orthorhombic Mo1 Si1 W2 in Ama2, no. 40
functional: SG4
E_f: -0.22 eV atom⁻¹

Ga2Si2S3O3 in P1
functional: optB88-vdW
calculated min. direct gap: 2.102 eV

CoMn3Ni4 in P4/mmm
functional: LDA
remark: not the ground state
N(E) within ~0.2 eV of EF: 1.540 states/eV per atom
spin polarization ratio near the Fermi energy: -0.87 %
maximum atom-resolved spin moment: 1.632 Bohr magnetons

trigonal Ge2 Mg1 Rh2 Sr1 in P-3m1, no. 164
functional: r2SCAN
ρph(300 K) in the ab plane: 15.23 micro-ohm cm
300 K lattice-scattering resistivity along c: 85.74 micro-ohm cm
EPC constant λ: 0.408
mean free path le of conduction electrons at 300 K: 7.353 nm

tetragonal H4 K1 N1 S4 W1 in I-4, no. 82
functional: optPBE-vdW
single-crystal elastic constant C33: 27.03 GPa
single-crystal elastic constant C44: 2.60 GPa
Hill-averaged Poisson ratio: 0.378

orthorhombic V3 Zn1 in Cmmm, no. 65
functional: SCAN
N(E) within ~0.2 eV of EF: 0.930 states/eV per atom
average Fermi velocity: 3.309 10⁵ m/s

rhombohedral Na1 S2 Sc1 in R-3m, no. 166
functional: optB86b-vdW
E_f: -1.64 eV atom⁻¹

monoclinic Br4 In1 Rb2 Tl1 in P2/m, no. 10
functional: LDA
remark: doubtful: it includes the strain energy of another functional's geometry
E_f: -1.39 eV atom⁻¹

rhombohedral La1 P2 Ti1 in R-3m, no. 166
functional: LAK
N(E) within ~0.2 eV of EF: 0.537 states/eV per atom
average Fermi velocity: 4.251 10⁵ m/s

rhombohedral Be2 S3 Se2 Zn3 in R3m, no. 160
functional: PBEsol
volume per atom: 18.3 A^3/atom

monoclinic Cd1 Cu2 Ge1 Se1 Te3 in Cm, no. 8, -1.5% isotropic strain within the (001) plane
functional: r2SCAN
volume per atom: 26.9 A^3/atom

NbWMo2Se8 in Pmm2
functional: r²SCAN+D3(BJ)
N(E) within ~0.4 eV of EF: 0.310 states/eV per atom

monoclinic ordered LaSn0.25Ge0.75 in Cm, no. 8
functional: LAK
remark: doubtful: it includes the strain energy of another functional's geometry
E_f: -0.83 eV atom⁻¹

monoclinic C2 Nb1 Ti3 in Pm, no. 6
functional: PET-OMat-S (machine-learned potential)
volume per atom: 13.5 A^3/atom

AgCdInS3 in Cm
functional: MS2
remark: doubtful: it includes the strain energy of another functional's geometry
E_f: -0.49 eV atom⁻¹

tetragonal F3 K1 Li2 in I4/mmm, no. 139
functional: SevenNet-l3i5 (machine-learned potential)
E_f: -2.89 eV atom⁻¹

rhombohedral Au1 Ni1 O2 in R-3m, no. 166
functional: BEEF-vdW
N(E) within ~0.2 eV of EF: 0.496 states/eV per atom
average Fermi velocity: 2.539 10⁵ m/s
spin polarization ratio near the Fermi energy: 89.07 %
maximum atom-resolved spin moment: 0.885 Bohr magnetons

monoclinic Be1 Cd1 S2 Se1 Zn1 in P2_1, no. 4
functional: HSE06
E_f: -0.92 eV atom⁻¹

orthorhombic Cd4 Mg1 S1 Se4 in Imm2, no. 44
functional: WC
calculated electronic band gap: 0.73 eV

rhombohedral Pb3 Se3 Te1 Zn1 in R3m, no. 160
functional: HSE06
E_f: -0.50 eV atom⁻¹

monoclinic Ba1 F1 S1 in C2/m, no. 12
functional: SOGGA
lowest Γ-point phonon frequency excluding acoustic modes (imaginary reported as negative): 70.22 cm^-1

tetragonal Ag2 Mg1 S4 Sn1 in P-42m, no. 111
functional: AM05
E_f: -0.51 eV atom⁻¹

monoclinic Co1 Cu2 Ni3 in P2/m, no. 10
functional: EAM (force field)
G_VRH: 75.32 GPa
VRH Young's modulus: 195.6 GPa
Hill-averaged Poisson ratio: 0.298
speed of sound (longitudinal, polycrystalline): 5.420 km/s
S-wave velocity of the polycrystalline material: 2.905 km/s
elastic Debye temperature θD: 431.3 K

trigonal Mg1 Se2 Te2 Zn3 in P3m1, no. 156
functional: r²SCAN0
calculated electronic band gap: 2.64 eV